Computed values

Co2PdPt3 (space group P4/mmm) by DFT (r2SCAN) → intraband plasma frequency 6.65 eV, root-mean-square Fermi velocity 5.56 ×10⁵ m/s, electrical resistivity times electron MFP 7.20 ×10⁻¹⁶ Ω m², minimum plasma frequency 5.13 eV, largest principal plasma frequency 7.29 eV, ρλ product along the best axis 5.82 ×10⁻¹⁶ Ω m²
Pd7MgAs2 (space group I4/mmm) by DFT (r2SCAN) → intraband plasma frequency 4.17 eV, root-mean-square Fermi velocity 6.23 ×10⁵ m/s, electrical resistivity times electron MFP 20.0 ×10⁻¹⁶ Ω m², minimum plasma frequency 4.04 eV, largest principal plasma frequency 4.41 eV, ρλ product along the best axis 18.1 ×10⁻¹⁶ Ω m²
Ir2Lu2O7 (space group Fd-3m) by DFT (r2SCAN) → intraband plasma frequency 1.59 eV, root-mean-square Fermi velocity 2.15 ×10⁵ m/s, electrical resistivity times electron MFP 43.2 ×10⁻¹⁶ Ω m², charge-current spin polarization Pj -100 %
Rh3Ni2Fe3 (space group Immm) by DFT (r2SCAN) → intraband plasma frequency 4.93 eV, root-mean-square Fermi velocity 5.50 ×10⁵ m/s, electrical resistivity times electron MFP 15.3 ×10⁻¹⁶ Ω m², minimum plasma frequency 4.52 eV, largest principal plasma frequency 5.18 eV, ρλ product along the best axis 12.6 ×10⁻¹⁶ Ω m²
InTe (indium monotelluride) (space group Pm-3m) by r2SCAN+rVV10 → intraband plasma frequency 6.34 eV, root-mean-square Fermi velocity 8.63 ×10⁵ m/s, electrical resistivity times electron MFP 11.8 ×10⁻¹⁶ Ω m²
ZnRhCaSi2 (space group I-4m2) by DFT (r2SCAN) → intraband plasma frequency 4.68 eV, root-mean-square Fermi velocity 5.28 ×10⁵ m/s, electrical resistivity times electron MFP 12.7 ×10⁻¹⁶ Ω m², minimum plasma frequency 4.51 eV, largest principal plasma frequency 4.77 eV, ρλ product along the best axis 12.3 ×10⁻¹⁶ Ω m²
Pt8NiW2 (space group C2/m) by DFT (r2SCAN) → intraband plasma frequency 3.49 eV, root-mean-square Fermi velocity 2.85 ×10⁵ m/s, electrical resistivity times electron MFP 12.7 ×10⁻¹⁶ Ω m², minimum plasma frequency 2.89 eV, largest principal plasma frequency 3.93 eV, ρλ product along the best axis 10.2 ×10⁻¹⁶ Ω m²
Co4SbAs3 (space group Pm) by DFT (r2SCAN) → intraband plasma frequency 4.06 eV, root-mean-square Fermi velocity 4.34 ×10⁵ m/s, electrical resistivity times electron MFP 13.4 ×10⁻¹⁶ Ω m², minimum plasma frequency 3.03 eV, largest principal plasma frequency 5.25 eV, ρλ product along the best axis 7.93 ×10⁻¹⁶ Ω m²
InSc2B2 (space group Cmmm) by DFT (r2SCAN) → intraband plasma frequency 4.15 eV, root-mean-square Fermi velocity 5.27 ×10⁵ m/s, electrical resistivity times electron MFP 16.6 ×10⁻¹⁶ Ω m², minimum plasma frequency 3.41 eV, largest principal plasma frequency 5.04 eV, ρλ product along the best axis 11.5 ×10⁻¹⁶ Ω m²
Pt7Sr2O18 (space group P-1) by DFT (r2SCAN) → intraband plasma frequency 0.28 eV, root-mean-square Fermi velocity 0.57 ×10⁵ m/s, electrical resistivity times electron MFP 389 ×10⁻¹⁶ Ω m², minimum plasma frequency 0.20 eV, largest principal plasma frequency 0.37 eV, ρλ product along the best axis 248 ×10⁻¹⁶ Ω m²
MnCuKTe3 (space group P2_1/m) by r2SCAN+rVV10 → intraband plasma frequency 2.06 eV, root-mean-square Fermi velocity 3.13 ×10⁵ m/s, electrical resistivity times electron MFP 41.3 ×10⁻¹⁶ Ω m², minimum plasma frequency 0.75 eV, largest principal plasma frequency 2.76 eV, ρλ product along the best axis 25.3 ×10⁻¹⁶ Ω m²
VTa3O8 (space group Cm) by r2SCAN+U → intraband plasma frequency 1.95 eV, root-mean-square Fermi velocity 5.14 ×10⁵ m/s, electrical resistivity times electron MFP 73.0 ×10⁻¹⁶ Ω m², minimum plasma frequency 0.31 eV, largest principal plasma frequency 2.97 eV, ρλ product along the best axis 33.1 ×10⁻¹⁶ Ω m²
Th2Ce3O9 (space group Cm) by r2SCAN+U → intraband plasma frequency 0.37 eV, root-mean-square Fermi velocity 0.29 ×10⁵ m/s, electrical resistivity times electron MFP 140 ×10⁻¹⁶ Ω m², minimum plasma frequency 0.08 eV, largest principal plasma frequency 0.58 eV, ρλ product along the best axis 69.0 ×10⁻¹⁶ Ω m²
Ta2Ti2C3 (space group C2/m) by DFT (r2SCAN) → intraband plasma frequency 3.32 eV, root-mean-square Fermi velocity 4.19 ×10⁵ m/s, electrical resistivity times electron MFP 20.1 ×10⁻¹⁶ Ω m², minimum plasma frequency 2.69 eV, largest principal plasma frequency 3.95 eV, ρλ product along the best axis 15.0 ×10⁻¹⁶ Ω m²
Ta3C2 (space group R-3m) by DFT (r2SCAN) → intraband plasma frequency 5.28 eV, root-mean-square Fermi velocity 7.42 ×10⁵ m/s, electrical resistivity times electron MFP 13.3 ×10⁻¹⁶ Ω m², minimum plasma frequency 4.50 eV, largest principal plasma frequency 6.56 eV, ρλ product along the best axis 8.98 ×10⁻¹⁶ Ω m²
ZnMn4Hf5 (space group P4/mmm) by DFT (r2SCAN) → intraband plasma frequency 3.62 eV, root-mean-square Fermi velocity 3.14 ×10⁵ m/s, electrical resistivity times electron MFP 13.1 ×10⁻¹⁶ Ω m², minimum plasma frequency 2.67 eV, largest principal plasma frequency 4.02 eV, ρλ product along the best axis 10.7 ×10⁻¹⁶ Ω m²
Sn6Rh3Ca (space group Cmcm) by DFT (r2SCAN) → intraband plasma frequency 3.35 eV, root-mean-square Fermi velocity 5.54 ×10⁵ m/s, electrical resistivity times electron MFP 26.4 ×10⁻¹⁶ Ω m², minimum plasma frequency 1.74 eV, largest principal plasma frequency 4.55 eV, ρλ product along the best axis 14.8 ×10⁻¹⁶ Ω m²
Mg8RuSn2 (space group Immm) by DFT (r2SCAN) → intraband plasma frequency 3.75 eV, root-mean-square Fermi velocity 6.72 ×10⁵ m/s, electrical resistivity times electron MFP 24.9 ×10⁻¹⁶ Ω m², minimum plasma frequency 3.54 eV, largest principal plasma frequency 4.06 eV, ρλ product along the best axis 22.1 ×10⁻¹⁶ Ω m²
SnPdRhMg (space group F-43m) by DFT (r2SCAN) → intraband plasma frequency 6.35 eV, root-mean-square Fermi velocity 6.80 ×10⁵ m/s, electrical resistivity times electron MFP 8.83 ×10⁻¹⁶ Ω m²
Ru5VZr2B2 (space group P4/mbm) by DFT (r2SCAN) → intraband plasma frequency 2.74 eV, root-mean-square Fermi velocity 3.56 ×10⁵ m/s, electrical resistivity times electron MFP 25.0 ×10⁻¹⁶ Ω m², minimum plasma frequency 2.70 eV, largest principal plasma frequency 2.81 eV, ρλ product along the best axis 22.7 ×10⁻¹⁶ Ω m²
Cr2NiPd8 (space group C2/m) by DFT (r2SCAN) → intraband plasma frequency 2.40 eV, root-mean-square Fermi velocity 1.93 ×10⁵ m/s, electrical resistivity times electron MFP 19.3 ×10⁻¹⁶ Ω m², minimum plasma frequency 2.12 eV, largest principal plasma frequency 2.54 eV, ρλ product along the best axis 17.5 ×10⁻¹⁶ Ω m²
V2NiTe6 (space group C2/m) by r2SCAN+rVV10 → intraband plasma frequency 1.81 eV, root-mean-square Fermi velocity 3.11 ×10⁵ m/s, electrical resistivity times electron MFP 50.7 ×10⁻¹⁶ Ω m², minimum plasma frequency 0.77 eV, largest principal plasma frequency 2.84 eV, ρλ product along the best axis 22.2 ×10⁻¹⁶ Ω m²
Al2Ag5Y (space group Immm) by DFT (r2SCAN) → intraband plasma frequency 5.43 eV, root-mean-square Fermi velocity 7.45 ×10⁵ m/s, electrical resistivity times electron MFP 13.1 ×10⁻¹⁶ Ω m², minimum plasma frequency 4.84 eV, largest principal plasma frequency 6.00 eV, ρλ product along the best axis 11.2 ×10⁻¹⁶ Ω m²
D88 pentamolybdenum trisilicide by DFT (r2SCAN) → intraband plasma frequency 3.25 eV, root-mean-square Fermi velocity 2.72 ×10⁵ m/s, electrical resistivity times electron MFP 13.4 ×10⁻¹⁶ Ω m², minimum plasma frequency 2.85 eV, largest principal plasma frequency 3.94 eV, ρλ product along the best axis 9.91 ×10⁻¹⁶ Ω m²
OsMn3Ta2 (space group R-3m) by DFT (r2SCAN) → intraband plasma frequency 2.87 eV, root-mean-square Fermi velocity 2.34 ×10⁵ m/s, electrical resistivity times electron MFP 14.9 ×10⁻¹⁶ Ω m², minimum plasma frequency 2.84 eV, largest principal plasma frequency 2.93 eV, ρλ product along the best axis 14.0 ×10⁻¹⁶ Ω m²
ZnCo2Hf (space group P4/mmm) by DFT (r2SCAN) → intraband plasma frequency 1.54 eV, root-mean-square Fermi velocity 4.14 ×10⁵ m/s, electrical resistivity times electron MFP 91.3 ×10⁻¹⁶ Ω m², minimum plasma frequency 1.43 eV, largest principal plasma frequency 1.60 eV, ρλ product along the best axis 89.1 ×10⁻¹⁶ Ω m²
AlTi3O (space group Cmcm) by DFT (r2SCAN) → intraband plasma frequency 3.04 eV, root-mean-square Fermi velocity 2.96 ×10⁵ m/s, electrical resistivity times electron MFP 17.2 ×10⁻¹⁶ Ω m², minimum plasma frequency 2.06 eV, largest principal plasma frequency 4.08 eV, ρλ product along the best axis 10.1 ×10⁻¹⁶ Ω m²
ZnSbN (space group Cm) by r2SCAN+rVV10 → intraband plasma frequency 4.66 eV, root-mean-square Fermi velocity 11.0 ×10⁵ m/s, electrical resistivity times electron MFP 27.7 ×10⁻¹⁶ Ω m², minimum plasma frequency 0.06 eV, largest principal plasma frequency 7.14 eV, ρλ product along the best axis 13.3 ×10⁻¹⁶ Ω m²
IrLaAs2 (space group Cmcm) by DFT (r2SCAN) → intraband plasma frequency 4.13 eV, root-mean-square Fermi velocity 6.92 ×10⁵ m/s, electrical resistivity times electron MFP 20.9 ×10⁻¹⁶ Ω m², minimum plasma frequency 2.47 eV, largest principal plasma frequency 5.13 eV, ρλ product along the best axis 15.5 ×10⁻¹⁶ Ω m²
Rh2SiSb (space group Pmn2_1) by DFT (r2SCAN) → intraband plasma frequency 3.68 eV, root-mean-square Fermi velocity 6.39 ×10⁵ m/s, electrical resistivity times electron MFP 25.2 ×10⁻¹⁶ Ω m², minimum plasma frequency 2.64 eV, largest principal plasma frequency 4.95 eV, ρλ product along the best axis 14.9 ×10⁻¹⁶ Ω m²
Zn3Cu2Sc2 (space group C2/m) by DFT (r2SCAN) → intraband plasma frequency 3.74 eV, root-mean-square Fermi velocity 3.97 ×10⁵ m/s, electrical resistivity times electron MFP 15.6 ×10⁻¹⁶ Ω m², minimum plasma frequency 2.74 eV, largest principal plasma frequency 4.69 eV, ρλ product along the best axis 11.3 ×10⁻¹⁶ Ω m²
MoLa2N3 (space group Immm) by DFT (r2SCAN) → intraband plasma frequency 3.44 eV, root-mean-square Fermi velocity 4.08 ×10⁵ m/s, electrical resistivity times electron MFP 19.4 ×10⁻¹⁶ Ω m², minimum plasma frequency 2.22 eV, largest principal plasma frequency 4.28 eV, ρλ product along the best axis 14.2 ×10⁻¹⁶ Ω m²